With HSE06 hybrid DFT, we obtain for Rb3KPo2 [P-4m2, #115] (remark: doubtful: it includes the strain energy of another functional's geometry) an excess enthalpy over a mechanical mixture of Fm-3m K2Po and Fm-3m Rb2Po of 3.809 meV/atom.